DFT results

Within PBE, the (001) bcc Fe surface in Im-3m (18.4-Å-thick slab) is found to have an electronic density of states near the Fermi level (within about 0.2 eV) of 1.065 states/eV per atom, a spin polarization near the Fermi level of 6.55 % and a highest spin moment of any atom of 2.942 μ_B.